Calculated properties

crystal; system; functional; remark; result
vacant As site near the boundary between Al₂O₃ and In₀.₅Ga₀.₅As(110); 0.6 Å into the In0.5Ga0.5As from interface 1, the upper (110) face of In0.5Ga0.5As against Al2O3, at a site bonded to 1 Al + 2 Ga + 1 In; HISS; "one site in one model; includes a wider rearrangement of the stack; not converged with the cell's size; the same calculation in HSE06 missed its lab check"; (+1/-1) charge transition level above the VBM of In₀.₅Ga₀.₅As 0.53 eV
an As vacancy near the interface of pseudomorphic In0.5Ga0.5As on InP(001); 9.6 Å into the In0.5Ga0.5As from interface 2, at a site bonded to 2 Ga + 2 In; DFT-HSE06; "one site in one model; one charge is only metastable; this method missed its lab check"; "(+3/+1) charge transition level above the VBM of In₀.₅Ga₀.₅As -0.26 eV; thermodynamic transition level (+3/+1), energy below the conduction band edge of In₀.₅Ga₀.₅As 0.78 eV; (+3/+1) charge transition level above the VBM of InP 0.20 eV; thermodynamic transition level (+3/+1), energy below the conduction band edge of InP 1.12 eV; (+2/+1) charge transition level above the VBM of In₀.₅Ga₀.₅As -0.55 eV; thermodynamic transition level (+2/+1), energy below the conduction band edge of In₀.₅Ga₀.₅As 1.07 eV"